DFT results

1. YPt2Pd3 (space group R-3m), (0001) surface, 7.0 Å film: HSE06 (remark: doubtful) density of states within about 0.2 eV of the Fermi level 0.456 states/eV per atom
2. RbCo3O6 (space group C2/m), (010) face, film thickness 12.6 Å: PBEsol density of states within about 0.2 eV of the Fermi level 0.510 states/eV per atom, spin polarisation near the Fermi level -80.52 %, largest spin moment on one atom 1.795 μB